Within DFT (r2SCAN), orthorhombic LaIr (space group #62) is found to have an average Bader volume of La of 21.4 Å^3 and an average Bader volume of Ir of 26.6 Å^3.
orthorhombic V5Ru (space group #65) was studied in DFT (r2SCAN), where its local magnetic moment on Ru equals 0.04 μ_B.
tetragonal PdAu2O4 (space group #130) was studied in DFT (r2SCAN), where its single-crystal elastic constant C11 equals 205 GPa, its single-crystal elastic constant C12 equals 158 GPa, its single-crystal elastic constant C13 equals 111 GPa, its single-crystal elastic constant C33 equals 259 GPa, its single-crystal elastic constant C44 equals 37.8 GPa and its single-crystal elastic constant C66 equals 62.3 GPa.
HfTaC2 (space group R-3m) was studied in DFT (r2SCAN) (remark: metallic, and in good metals electrons carry most of the heat), where its electronic thermal conductivity from the Wiedemann–Franz law at 300 K equals 44 W/m-K, its B/G equals 1.33, its longitudinal sound velocity equals 6.58 km s⁻¹, its shear-wave speed cs equals 4.03 km s⁻¹, its mean sound speed equals 4.45 km s⁻¹, its Debye temperature equals 583 K and its κ_min equals 1.6 W/m-K.
Within r2SCAN with spin–orbit coupling, KLiAg2I4 (space group I222) is found to have a spin-splitting energy ΔE (VB) of 0.00 meV, a spin-splitting coefficient αVB of 0.12 eV Å, a spin-orbit-induced spin splitting in the conduction band of 0.00 meV and a k-linear conduction-band spin-splitting coefficient of 0.09 eV Å.
triclinic C5H8N6O (space group #2) was studied in r2SCAN+rVV10, where its electron effective mass mn* (density of states) equals 4.3 m₀, its effective DOS Nc (T = 300 K) equals 2.3e+20 cm^-3, its energy of the next conduction band above the lowest one equals 0.29 eV, its hole effective mass mh* equals 5.6 m₀, its hole density-of-states effective mass equals 9.7 m₀ and its effective valence band density of states (300 K) equals 7.6e+20 cm^-3.
Within r2SCAN+rVV10, triclinic C20H12F6O4 (space group #2) is found to have an average Bader volume of C of 8.9 Å^3, an average Bader volume of H of 5.6 Å^3, an average Bader volume of O of 15.1 Å^3 and an average Bader volume of F of 15.5 Å^3.
Within DFT (r2SCAN), tetragonal La2YGe2 (space group #127) is found to have a DOS at EF of 0.26 per eV per atom.
Within DFT (r2SCAN), orthorhombic Pt7Ag5 (space group #25) is found to have a computed band gap including spin-orbit coupling of 0.00 eV.
Within DFT (r2SCAN), cubic Pd2AuBi (space group #225) is found to have a L* (CIELAB colour) of 79, a CIE 1976 a* coordinate of 0.00, a yellowness (b*) of 3 and a C*ab of 3.
orthorhombic SrFeZr2N4 (space group #63) was studied in DFT (r2SCAN), where its bulk modulus B0 equals 172 GPa.
Within r2SCAN+rVV10 shifted to the HSE06 gap, tetragonal RbInPo2 (space group #140) is found to have a RI (long-wavelength limit) of 2.86, an electronic part of the relative permittivity (εel) of 8.18, a refractive index at a wavelength of 589 nm of 3.72, a long-wavelength Δn of 0.342, a 589 nm birefringence of 0.429 and a direct absorption onset at α = 1 μm⁻¹ of 1.99 eV.